Simulation summary

barium strontium zirconium oxide (BaSr2ZrO5) (space group Immm, No. 71) by DFT (r2SCAN) => 5p-projected electron count per Ba site in the occupied bands 5.9, centre of gravity of the occupied Ba 5p states with respect to the top of the valence band -11.42 eV, 4d-projected electron count per Zr site in the occupied bands 1.9, centre of gravity of the occupied Zr 4d states with respect to the top of the valence band -2.59 eV, 2p-projected electron count per O site in the occupied bands 5.2, centre of gravity of the occupied O 2p states with respect to the top of the valence band -1.39 eV
Pt-Cu-Zn-Al compound Pt4CuZnAl2 (space group R-3m, No. 166) by DFT (r2SCAN) => theoretical bandgap 0.00 eV
lanthanum copper silicide (LaCuSi) (space group P-6m2, No. 187) by DFT (r2SCAN) => Vzz at the La nucleus -9.11 ×10²¹ V/m², asymmetry parameter η of the La EFG tensor 0.00, La NQCC (absolute value) 45.4 MHz, highest La NQR frequency 9.72 MHz, Vzz at the Cu nucleus 9.83 ×10²¹ V/m², asymmetry parameter η of the Cu EFG tensor 0.00
Sr8AgSn2 (space group C2/m) by DFT (r2SCAN) => heat of formation -0.40 eV atom⁻¹
calcium rhodium zinc arsenide (Ca2Rh4ZnAs3) (space group P-4m2, No. 115) by DFT (r2SCAN) => mean atomic volume 17.6 Å3/atom
Hf2TiRh (space group P4/mmm) by DFT (r2SCAN) => DOS(EF) (with SOC) 0.48 per eV per atom, cohesive energy per atom with spin-orbit coupling (SOC) 5.95 eV atom⁻¹
C7H7NS4W (space group P-1, No. 2) by r2SCAN+SOC => VB spin splitting 0.00 meV, valence-band linear Rashba/Dresselhaus spin-splitting coefficient 0.00 eV Å, conduction-band spin splitting 0.00 meV, linear spin-splitting coefficient of the conduction band 0.00 eV Å
titanium sulfide (Ti5S8) (space group Pm, No. 6) by r2SCAN+rVV10 => elastic constant C44 12.9 GPa, elastic constant C55 13.0 GPa, elastic constant C66 60.9 GPa, elastic constant C15 1.6 GPa, elastic constant C25 -0.8 GPa, elastic constant C35 -0.3 GPa
sodium silver platinum oxide (Na2AgPtO4) (space group P2/m, No. 10) by DFT (r2SCAN) => heat of formation -1.01 eV atom⁻¹
Y-Ni-Cu compound YNiCu4 (space group P-6m2, No. 187) by DFT (r2SCAN) => shortest Cu–Cu distance 2.46 Å, Ni–Cu nearest-neighbor distance 2.46 Å, Y–Ni nearest-neighbor distance 2.86 Å
nickel iridium indium boride (Ni2IrInB) (space group P4/mmm, No. 123) by DFT (r2SCAN) => N(EF) 0.43 per eV per atom
TlMn(SO4)2 (space group P-1, No. 2) by r2SCAN+U => CBM effective mass 16.00 mₑ
potassium lead osmium oxide (KPb2OsO6) (space group P21/c, No. 14) by DFT (r2SCAN) => Os–O nearest-neighbor distance 1.86 Å, Pb–O nearest-neighbor distance 2.38 Å, K–O nearest-neighbor distance 2.60 Å
Na2Mg(SO3)2·2H2O (space group P-1, No. 2) by r2SCAN+rVV10 => mean atomic volume 11.1 Å3/atom
potassium lithium thallium chloride (KLiTl2Cl8) (space group I-4, No. 82) by r2SCAN+SOC => VB spin splitting 0.00 meV, conduction-band spin splitting 0.00 meV
Sr-Mg-Au compound SrMgAu10 (space group Pmmm, No. 47) by DFT (r2SCAN) => mean imaginary dielectric constant ε₂ due to interband transitions at wavelengths of 800 to 2500 nm 30